First-principles data

At the scalar-relativistic r2SCAN level, a free pair of neutral lutetium and rhenium atoms (pair potential normalized to the Coulomb repulsion of the bare nuclei, lowest electronic state obtained) (remark: not checked against measurements; lacks spin-orbit coupling, which matters here) shows a screening function φ(1.8 Å) of 4.65e-05, a screening function φ(2 Å) of -2.62e-05 and a screening function φ(2.2 Å) of -6.08e-05.